* an O vacancy with added 2 F near the interface of amorphous ZrO2 on amorphous SiO2, 1.2 Å into the amorphous ZrO2 from interface 1: hybrid DFT (HSE06) (remark: one site in one model; not checked against measurements) total energy gain from adding 2 free F atoms, charge state 0 throughout 11.79 eV, total binding energy with respect to 2 isolated F atoms (positive = stable), Fermi level at the a-ZrO2 conduction band edge 11.79 eV
* a regular Ge-Ge bond with added 2 F near the interface of nitrided GeO2 on Ge(001), 1.1 Å into the Ge from interface 2: DFT (r2SCAN) (remark: one site in one model; not checked against measurements) total energy gain from adding 2 free F atoms, charge state 0 throughout 7.44 eV, dissociation energy into 2 free F atoms, Fermi level at the VBM of Ge 7.44 eV, binding energy of 2 F atoms with respect to free atoms, positive for bound, Fermi level at the middle of the Ge band gap 7.44 eV, binding energy w.r.t. 2 gas-phase F atoms (positive when bound), Fermi level at the conduction band edge of Ge 7.44 eV